Q: What does r2SCAN+rVV10 give for ordered PbSe$_{0.5}$S$_{0.5}$ in P4/mmm (shear strain of +4.5% between the [001] and [110] directions)?
A: The energy relative to the unstrained cell is 3.241 meV/atom and the shear stress is 0.837 GPa.

Q: What does HSE06 give for BeCaHSb in P3m1?
A: The density is 4.131 g/cm³, the mean distance to the nearest neighbour is 1.944 Å, the lattice constant a is 4.110 Å, the lattice constant c is 4.722 Å and the mean distance from the Sb site to its 3 nearest neighbours is 2.466 Å.